DFT results

When ferroelectric HfO2 (space group Pca2_1) with yttrium on 12.5% of the cation sites filling contiguous a-normal cation layers in succession and compensated by vacancies on 3.12% of the oxygen sites (Hf28Y4O62 cell, zero applied stress, homogeneous P reversal with polar → spacer and spacer → polar layer transformation) is calculated with HSE06 on r2SCAN+rVV10 geometries (remark: not checked against measurements), the switching barrier is 60.0 meV per formula unit.
When a free-standing (010) film of 6 cation layers cut from monoclinic (P21/c) HfO2 (with 2 × (O replaced by 2 F) on each face per 26 Å² cell) is calculated with r2SCAN+rVV10 (remark: not checked against measurements), the mean bond length of F bound to 1 cation (at the surface) is 1.89 Å, the mean Bader charge of F bound to 1 cation (at the surface) is -0.66 e, the mean bond length of F bound to 2 cations (at the surface) is 2.09 Å, the mean Bader charge of F bound to 2 cations (at the surface) is -0.72 e, the mean bond length of O bound to 3 cations (at the surface) is 2.08 Å and the mean Bader charge of O bound to 3 cations (at the surface) is -1.30 e.
When Zn on In's site in InGaZnO4 [P2/m] (with its cations ordered, in its lowest form at each charge) is calculated with HSE06 (remark: not checked against measurements), the relaxation volume (charge +1, Fermi level at the valence band top) is -1.7 Å³ and the relaxation volume (charge +1, Fermi level at the conduction band bottom) is 2.0 Å³.
We ran RPBE on an O vacancy near the interface of SiO2 on the polar faces of 4H-SiC (0.4 Å into the amorphous SiO2 from interface 2, the C face, (000-1), of 4H-SiC against SiO2, total charge 0, reaction: Si-C + H2 → Si-H + H-C) (remark: one path at one site in one model; not checked against measurements) and found that its energy of the initial state relative to the neutral site alone and H2 in the gas is 1.09 eV, its energy of the transition state relative to the neutral site alone and H2 in the gas is 1.76 eV and its energy of the final state relative to the neutral site alone and H2 in the gas is -0.92 eV.
We ran optB88-vdW//r2SCAN+rVV10 on tetrakis(dimethylamido)hafnium adsorbed on a full inhibitor layer of 1,3-dimethylimidazol-2-ylidene (bound by IMe → C5H7N2* + ½ H2; 3.8 per nm²), less one molecule per cell, on bare Ru(0001) (1.57 nm² cell) (remark: not checked against measurements) and found that its molecular adsorption energy (negative if bound) is -1.22 eV.
We ran RPBE-D3//r2SCAN+rVV10 on Ti(OiPr)4 adsorbed on bare anatase TiO2(101) (coverage 0.52 per nm², reacted: split into TiC9H21O3 (on O and Ti) and C3H7O (on Ti), 1 Ti-O bond opened) (remark: not checked against measurements; other products may be lower) and found that its reactive adsorption energy from the gas (negative if exothermic) is -2.41 eV.
We ran HSE06 on F_O in amorphous In-Ga oxide (In:Ga = 1:2) (mean over 3 sites with 2 Ga around the defect's anion, Fermi level at the conduction band minimum, against ½F2 and ½O2) (remark: a learned potential made the glass; not checked against measurements; some sites trap no further electrons) and found that its formation energy (charge +1) is -0.37 eV.
We ran r2SCAN+rVV10 on the reaction AlCl3(g) → AlCl2* + Cl* (dissociative adsorption) at the two atoms of one dimer (bare Si and bare Si) on Cl-terminated Si(001)-2×1 (except at the reaction site) (2.36 nm² surface cell) and found that its change in the cell's outward dipole (at the transition state, from the surface before the step) is -0.19 e Å, its Hirshfeld charge of the reacting Al atom (at the transition state) is 0.36 e, its Hirshfeld charge of the reacting Cl atom (at the transition state) is -0.06 e and its change in the cell's outward dipole (with the products adsorbed, from the surface before the step) is -0.14 e Å.
We ran rev-vdW-DF2//r2SCAN+rVV10 on the reaction O-H* + Hf(NMe2)4 → O-Hf(NMe2)3* + HNMe2 (Hf(NMe2)4 = tetrakis(dimethylamido)hafnium) on monoclinic ZrO2(-111), hydroxylated (4.5 bridging OH per nm²) (1.33 nm² surface unit cell) (remark: not checked against measurements) and found that its reaction energy (from the separated reactants to the separated products) is -2.75 eV.
We ran PBEsol ΔSCF on r2SCAN geometries on the O self-interstitial (O_i) in HZO [#7] (polar orthorhombic phase, Hf and Zr in alternate (001) planes, charge 0, on the O site with 2 Zr at 2.04 to 2.16 Å and 1 Hf at 2.13 Å, atom: O with 1 O at 1.46 Å, 2 Hf at 2.09 to 2.74 Å and 2 Zr at 2.17 to 2.84 Å, part of the defect) (remark: such values missed their lab check) and found that its core-level O 1s binding-energy shift (relative to the mean over O's sites in the perfect crystal) is 2.01 eV.
When a surface Mo atom (bonded to H and 10 Mo, and to C of the adsorbate; 0.1 Å above the adsorbate-free surface's top heavy atom; one of 2 alike) beside the adsorbed product of the step Me* → CH2* + H* (earlier: Me is adsorbed alone) on pristine molybdenum (110) substrate (0.89 nm⁻² coverage) is calculated with r2SCAN on r2SCAN+rVV10 geometries (remark: the product may have lower forms), the Bader charge of Mo (ground state) is 0.35 e and the Bader charge of Mo (with the core hole, counting its charge) is -0.10 e.
We ran spin-polarized r2SCAN+rVV10 on geometries relaxed without spin on a short-circuited IrO2(100)/HfO2(001)/IrO2(100) capacitor with a polar Pca2_1 film and O-terminated electrodes (8 cation planes thick, rutile IrO2 strained to fit the film, abrupt single-domain model, polarization counted from cubic fluorite) (remark: the same calculation in HSE06 missed its lab check; the electrode is strained by up to 5.1%; the film became distorted at an interface) and found that its electron barrier (interface that the polarization points away from) is 3.94 eV, its electron barrier (interface that the polarization points toward) is 2.02 eV, its hole barrier (interface that the polarization points away from) is 1.00 eV and its hole barrier (interface that the polarization points toward) is 2.92 eV.
We ran r2SCAN on HSE06 geometries on a vacancy of In in zinc-blende InP [F-43m] (charge -2, spin 1/2, about C3v symmetry, nucleus: In with 4 P at 2.55 to 2.58 Å, 2.56 Å from the atom with the most spin, mean of 3 alike) and found that its net spin on the atom (in its Voronoi cell) is 0.002 electrons.
We ran rev-vdW-DF2 on CH3* on Ni-terminated δ-Ni2Si(100) (b < a < c) (1.05 nm² surface supercell) (remark: not checked against measurements) and found that its mean adsorption energy per adsorbate (negative if bound) (1.0 per nm²) is -2.18 eV, its mean adsorption energy per adsorbate (negative if bound) (3.8 per nm²) is -2.16 eV, its mean adsorption energy per adsorbate (negative if bound) (5.7 per nm²) is -2.08 eV, its mean adsorption energy per adsorbate (negative if bound) (6.7 per nm²) is -2.04 eV, its mean adsorption energy per adsorbate (negative if bound) (7.6 per nm²) is -2.00 eV and its mean adsorption energy per adsorbate (negative if bound) (8.6 per nm²) is -1.88 eV.
When the reaction cyclo[CH2CHCHCHCH2CHCHCH]* → cyclo[CH2CHCHCHCHCHCHCH]* + H* on Al-terminated θ-CuAl2(001) is calculated with optB88-vdW//rev-vdW-DF2 (remark: not checked against measurements), the reaction energy (each species adsorbed separately) is 0.35 eV.
When a surface Al atom (bonded to 6 Ru and Al, and to 2 F of the adsorbate; 0.2 Å above the adsorbate-free surface's top heavy atom) beside reacted WF6 (split into F4W (on Al and Ru) and 2 × F (on Al and Ru)) on bare RuAl(110) surface (1.00 nm⁻² coverage) is calculated with PBEsol ΔSCF on r2SCAN+rVV10 geometries (remark: its lab check passed, but had no case like this; other products may be lower), the core-level Al 2p3/2 binding-energy shift (relative to the substrate's own line) is 1.27 eV.